Computed values

WVS2Se2, iron on the tungsten site in a sheet, 25% Fe / revPBE (remark: doubtful) / work function 5.6 eV
Ga3Te2Se, antimony on the tellurium site (site 4 of 4) in a sheet, 1 in 12 / HSE / electron affinity 5.3 eV
hexagonal SbNbS4 in No. 187, iodine on the sulfur site (next to 3 Sb), 1 in 16 / MACE-MPA-0 (machine-learned potential) (remark: doubtful: it includes the strain energy of another functional's geometry) / substitution energy -0.7 eV
trigonal Ru2Rh in No. 164, (10-11) facet, 11.0 Å film / GGA-PBE / work function 4.6 eV